First-principles data

BLYP run on InAg3 (I4/mmm, #139), uniaxially strained by +1.6% along [001], zero transverse strain finished: calculated bandgap = 0.00 eV
DFT-HSE06 run on BiMg2KRbSb (Aem2, #39) finished: calculated bandgap = 1.39 eV